* amorphous-phase InGaZnO₄, Zn atom (bonded to 5 O at 2.00 to 2.20 Å), undefected host, quenched structure no. 3: r2SCAN with semicore states (remark: such values missed their lab check; a learned potential made the glass) ⁶⁷Zn quadrupolar coupling constant C_Q 10.6 MHz
* amorphous In-Ga-Zn oxide (In:Ga:Zn = 5:1:6), Zn atom (bonded to 4 O; 3.44 Å from the defect) at interstitial H (charge -1; as H on metal; nearest metals In at 1.8 Å, Zn at 2.2 Å, Zn at 2.5 Å, Zn at 3.2 Å and In at 3.3 Å): HSE06 on r2SCAN geometries (remark: such values missed their lab check; a learned potential made the glass; usually not the lowest form at this charge) ⁶⁷Zn quadrupolar coupling constant C_Q 40.4 MHz